Simulation summary

Mn2PtO6 (P321) was studied in r²SCAN+U shifted to the HSE06 gap, where its calculated absorption threshold measured from the band-gap energy equals 0.04 eV, its direct-transition absorption onset at α = 10 × 10⁴ cm⁻¹ equals 2.03 eV, its direct contribution to the absorption coefficient at 589 nm equals 17 per μm and its ideal PCE at 0.5 μm absorber thickness (direct transitions only) equals 27.3 %. Within r²SCAN+rVV10, Y$_{5}$Bi$_{4}$Te (No. 71) is found to have a calculated band gap E$_{g}$ of 0.00 eV.